Calculated properties

compound  symmetry  system  method  magnetic moment [Bohr magnetons per atom]
NaTbO$_{2}$  R$\bar{3}$m  -  TASK  1.5
InMnGaH$_{6}$  P312  -  DFT-PBEsol  0.1
SrMnSO$_{6}$  P312  -  DD-RSH-CAM  0.3
Ta4RhFe3  P4/mmm  +1.5% shear strain between [100] and [001]  DFT-PBEsol  0.4
Y$_{4}$Co$_{3}$Zn  Pmm2  (010) in-plane biaxial strain of -1%  DFT-PBEsol  0.1
manganese mononitride  I4/mmm  -  HSE12  0.0
NiTa$_{2}$Cl$_{12}$  P$\bar{1}$  -3.6% axial strain in the [100] direction  B1WC  0.1
IrTl2BiO8  Cmmm  -  LAK  0.2